DFT results

V6MoMn [P4/mmm, tetragonal] by r²SCAN+rVV10 -> computed band gap E_g 0.00 eV
YScSb2 [Pmmn, orthorhombic], (010) surface plane, t_film = 12.0 Å by hybrid DFT (HSE06) -> computed band gap E_g 0.00 eV
Mn3CuO4 [Fmmm] by DFT-PBEsol -> computed band gap E_g 0.00 eV
Co3CuAl2 [P4mm], (110) surface, 3.9 Å film by r²SCAN+rVV10 -> computed band gap E_g 0.00 eV